Computed values

vdW-DF2 gives In substituting for Al (site 1 of 3) in TiRu6Al5 (C2/m, #12) (1 in 15) (remark: doubtful: it includes the strain energy of another functional's geometry) a substitution energy of 2.46 eV. HSE predicts that Ti substituting for Bi in YCd2BiO6 (R3) (1 in 4) (remark: doubtful: it includes the strain energy of another functional's geometry) has a substitution energy of -4.71 eV. GGA-PBEsol predicts that As substituting for Sb in Hf3Sb (P1, #1) (1 in 8) has a substitution energy of -0.94 eV. r²SCAN gives Pb substituting for Mg in MgAu3Cu (C2/c, #15) (1 in 6) a substitution energy of 1.83 eV. SevenNet-0+D3(BJ) (machine-learned potential) gives Ge substituting for Si (6-fold site) in BaSi4O9 (P-6c2, #188) (1 in 8) a substitution energy of 2.93 eV. r²SCAN gives Mo substituting for Si in cubic trivanadium silicide (1 in 8) a substitution energy of 1.69 eV. PET-MAD-S 1.6 (machine-learned potential) predicts that Br substituting for Te (3-fold site) in hexagonal Sb2Te (P-3m1) (1 in 12) (remark: doubtful: it includes the strain energy of another functional's geometry) has a substitution energy of -0.09 eV. r²SCAN+SOC gives Cd substituting for Tl (6-fold site) in Nb2Tl5S4Br9 (C2/m, #12) (1 in 10) (remark: doubtful: it includes the strain energy of another functional's geometry) a substitution energy of 1.16 eV. PET-OMat-S (machine-learned potential) gives Pd substituting for Co (next to 8 Co) in Co3Ga (Fm-3m, #225) (1 in 24) a substitution energy of 0.15 eV. r²SCAN+rVV10 gives Sc substituting for Zn in ZnAl2O4 spinel (Fd-3m) (1 in 8) a substitution energy of -0.87 eV. r²SCAN+SOC predicts that I substituting for Te in Zr6RuTe2 (P31m) (1 in 6) (remark: doubtful: it includes the strain energy of another functional's geometry) has a substitution energy of 1.68 eV. GGA-PBEsol gives Pt substituting for Ir (site 1 of 3) in Sr2MgIr4Sb3 (C222, #21) (1 in 12) a substitution energy of -0.39 eV.